the potassium platinum oxide K₃PtO₄ (space group Pnnm) was studied in r2SCAN, where its site magnetic moment (max.) equals 0.85 μ_B, its saturation magnetic polarisation Js equals 0.00 T and its energy of the lowest non-ferromagnetic order relative to the ferromagnetic state equals -8 meV per magnetic atom.
the rhodium tantalum oxide RhTaO₄ (space group Cmm2) was studied in r2SCAN, where its ΔEf equals -2.17 eV per atom.
Within r²SCAN+DMFT at 600 K with a fixed double counting, TiNiSi-type NiMnSi (double counting: fixed, kelvin: 600) is found to have a spectral weight on magnetic ions normalised to the total at the poorer edge of the DMFT energy gap, assigned 0 if there is no gap or a broad band sets it of 0.00 %.
the lithium manganese zirconium oxide Li₂MnZrO₄ (space group I4̄m2) was studied in r²SCAN+U, where its total magnetic moment per atom equals 0.00 μB/atom.